Simulation summary

B2GP-PLYP-D3(BJ)//ωB97X-D3(BJ) run on the gas-phase dissociation TiF2(OH)2 → TiF(OH)2 + F (remark: not checked against measurements) finished: ΔE_diss(0 K) = 5.75 eV
r²SCAN-D4//ωB97X-D3(BJ) run on Ru(CO)3(OH2)(g) dissociating to Ru(CO)3(g) and H2O(g) (remark: not checked against measurements) finished: ΔE_diss(0 K) = 1.02 eV
CCSD(T)//ωB97X-D3(BJ) run on gas-phase bond fission of SnHF yielding SnF + H (remark: not checked against measurements) finished: ΔE_diss(0 K) = 2.56 eV
ωB97M-V//ωB97X-D3(BJ) run on the gas-phase dissociation AlHBr → AlBr + H (remark: not checked against measurements) finished: ΔE_diss(0 K) = 1.36 eV
B2GP-PLYP-D3(BJ)//ωB97X-D3(BJ) run on gas-phase dissociation TaCl4(OMe) → TaCl3(OMe) + Cl (remark: not checked against measurements) finished: ΔE_diss(0 K) = 4.02 eV
PBE0-D3(BJ)//ωB97X-D3(BJ) run on gas-phase bond fission of H3PO4 yielding HOPO2OH + H, parent molecule: phosphoric acid (remark: not checked against measurements) finished: ΔE_diss(0 K) = 4.57 eV
ωB97M-V//ωB97X-D3(BJ) run on gas-phase dissociation ZrCl2(NEt2) → ZrCl2 + NEt2 (remark: not checked against measurements) finished: ΔE_diss(0 K) = 4.08 eV
r²SCAN-D4//ωB97X-D3(BJ) run on gas-phase dissociation CF3OCF=CF2 → CF3O + C2F3, parent molecule: perfluoro(methyl vinyl ether) (remark: not checked against measurements) finished: ΔE_diss(0 K) = 4.47 eV
CCSD(T)//ωB97X-D3(BJ) run on gas-phase bond fission of HfCl(NH2)2 yielding Hf(NH2)2 + Cl (remark: not checked against measurements; the spin-orbit correction may lower a closed shell slightly too much) finished: ΔE_diss(0 K) = 5.06 eV
PBE0-D3(BJ)//ωB97X-D3(BJ) run on gas-phase dissociation Ru(allyl)(CO)2 → Ru(CO)2 + allyl (remark: not checked against measurements) finished: ΔE_diss(0 K) = 3.14 eV
PBE0-D3(BJ)//ωB97X-D3(BJ) run on gas-phase dissociation IrCp(py) → Ir(py) + Cp, py: pyridine (remark: not checked against measurements) finished: ΔE_diss(0 K) = 5.08 eV
r²SCAN-D4//ωB97X-D3(BJ) run on gas-phase bond fission of CF3I yielding CF3 + I (remark: not checked against measurements) finished: ΔE_diss(0 K) = 2.18 eV
CCSD(T)//ωB97X-D3(BJ) run on NiPr(g) dissociating to CH3CHN(g) and CH3(g), parent molecule: isopropylnitrene (remark: not checked against measurements) finished: ΔE_diss(0 K) = 0.82 eV
B2GP-PLYP-D3(BJ)//ωB97X-D3(BJ) run on the gas-phase dissociation Al(nPr)Cl2 → Al(nPr)Cl + Cl (remark: not checked against measurements) finished: ΔE_diss(0 K) = 5.02 eV
CCSD(T)//ωB97X-D3(BJ) run on the gas-phase dissociation TeCl(NCO) → Te(NCO) + Cl (remark: not checked against measurements) finished: ΔE_diss(0 K) = 2.54 eV
B2GP-PLYP-D3(BJ)//ωB97X-D3(BJ) run on dissociation of gaseous Y(NH2) into Y and NH2 (remark: not checked against measurements; an atom's spin-orbit lowering may be too small) finished: ΔE_diss(0 K) = 4.32 eV
CCSD(T)//ωB97X-D3(BJ) run on gas-phase dissociation InCl(NEtMe) → InCl + NEtMe (remark: not checked against measurements) finished: ΔE_diss(0 K) = 0.50 eV
PBE0-D3(BJ)//ωB97X-D3(BJ) run on gas-phase dissociation SiF3(StBu) → SiF3 + StBu (remark: not checked against measurements) finished: ΔE_diss(0 K) = 3.95 eV
B2GP-PLYP-D3(BJ)//ωB97X-D3(BJ) run on gas-phase dissociation Ti(NH2)2(NMe2) → Ti(NH2)(NMe2) + NH2 (remark: not checked against measurements; a structure keeps a stray imaginary mode) finished: ΔE_diss(0 K) = 4.12 eV
r²SCAN-D4//ωB97X-D3(BJ) run on the gas-phase dissociation TaF5(PH3) → TaF5 + PH3 (remark: not checked against measurements) finished: ΔE_diss(0 K) = 0.56 eV
r²SCAN-D4//ωB97X-D3(BJ) run on gas-phase dissociation Ir(MeCp)(C2H4) → Ir(C2H4) + MeCp (remark: not checked against measurements) finished: ΔE_diss(0 K) = 3.85 eV
ωB97M-V//ωB97X-D3(BJ) run on gas-phase dissociation GeMe3(NHtBu) → GeMe2(NHtBu) + CH3 (remark: not checked against measurements) finished: ΔE_diss(0 K) = 3.31 eV
r²SCAN-D4//ωB97X-D3(BJ) run on gas-phase dissociation LaEtCl2 → LaEtCl + Cl (remark: not checked against measurements) finished: ΔE_diss(0 K) = 5.32 eV
B2GP-PLYP-D3(BJ)//ωB97X-D3(BJ) run on the gas-phase dissociation RhCl(PF3)2 → Rh(PF3)2 + Cl (remark: not checked against measurements) finished: ΔE_diss(0 K) = 3.70 eV